DFT results

amorphous-phase InGaZnO4, O atom (bonded to 3 Ga; 2.72 Å from the defect) at an O vacancy (charge +2; the missing O was bonded to 1 In and 2 Ga; nearest metals In at 2.1 Å, Ga at 2.6 Å, Ga at 2.7 Å, Ga at 2.8 Å and Zn at 3.0 Å) / r²SCAN (remark: not checked against measurements; a learned potential made the glass; includes a lasting rearrangement of the glass; without the cell's charged background, about 0.2 eV higher per unit of positive charge; with the core hole its sign may differ) / initial-state O 1s binding-energy shift (relative to its element's mean in the defect-free film): -0.02 eV / initial-state O 1s binding-energy shift (relative to the same atom without the defect): -0.15 eV